Computed values

| Compound | Symmetry | Method | Result |
|---|---|---|---|
| Ti6C2ON3 | C2/m, #12 | r²SCAN | small-sphere absorption in water over the 400–700 nm range 28 μm²/μm³; small-sphere absorption in water over the 700–1350 nm range 4.7 μm²/μm³ |
| TiNi6Sn | P4/mmm, #123 | r²SCAN | ε″ (interband, 3 eV) 15; ε″ (interband, 5 eV) 6.6 |
| C28H26N4NiS4 | P-1, #2 | r2SCAN+rVV10 | average Bader volume of N 13.7 Å³; average Bader volume of H 6.4 Å³; average Bader volume of Ni 12.7 Å³; average Bader volume of C 10.1 Å³; average Bader volume of S 27.9 Å³ |
| CaHfWO6 | P-31c | r²SCAN | average volume per atom 13.4 Å^3/atom |
| Bi4V2O11 | P1, #1 | r2SCAN+rVV10 | elastic constant C45 -2.0 GPa; elastic constant C46 -6.9 GPa; elastic constant C56 2.0 GPa |
| Ca2Pd5InAl2 | P4/mbm, #127 | r²SCAN | In NQCC (absolute value) 82.0 MHz; max. NQR freq. (In) 13.7 MHz; EFG Vzz (Al) -0.98 ×10²¹ V/m²; EFG asymmetry parameter η at the Al site 0.25; Al NQCC (absolute value) 3.47 MHz; max. NQR freq. (Al) 1.03 MHz |
| Co3Pd3Pt2 | Cmmm | r2SCAN + SOC | magnetic anisotropy constant K 1.59 MJ/m³; magnetocrystalline energy 0.36 meV per magnetic atom; μ₀H_a 4.7 T; dimensionless magnetic hardness (κ) 1.67; theoretical maximum energy product 142 kJ/m³; spin magnetisation 0.85 T |
| YTa4C4 | I4/m, #87 | r²SCAN | shear modulus 158 GPa; elastic modulus 387 GPa; Poisson's ratio σ 0.23; volumetric mass density 12.1 g/cm^3; bulk modulus (K) 234 GPa; AU 0.35 |
| Nb5S2 | C2/c, #15 | r²SCAN | elastic constant C44 69.7 GPa; elastic constant C55 88.8 GPa; elastic constant C66 33.6 GPa; elastic constant C15 -20.3 GPa; elastic constant C25 9.5 GPa; elastic constant C35 12.3 GPa |
| TlCeCu2F8 | I422 | r2SCAN+U | per-atom electron population of the occupied Tl(6s) states 1.9; occupied Tl 6s band center relative to the valence band maximum -3.43 eV; per-atom electron population of the occupied Tl(6p) states 0.4; occupied Tl 6p band center relative to the valence band maximum -5.42 eV; per-atom electron population of the occupied Ce(5d) states 1.0; occupied Ce 5d band center relative to the valence band maximum -6.02 eV |
| RuPt8 | I4/mmm, #139 | r²SCAN | closest Pt–Pt contact distance 2.73 Å; minimum Ru–Pt interatomic distance 2.76 Å |
| C9H11MnN9O2 | C2/c, #15 | r2SCAN+rVV10 | per-atom electron population of the occupied Mn(3d) states 5.2; occupied Mn 3d band center relative to the valence band maximum -1.91 eV; per-atom electron population of the occupied C(2p) states 2.6; occupied C 2p band center relative to the valence band maximum -5.90 eV; per-atom electron population of the occupied O(2p) states 4.4; occupied O 2p band center relative to the valence band maximum -5.90 eV |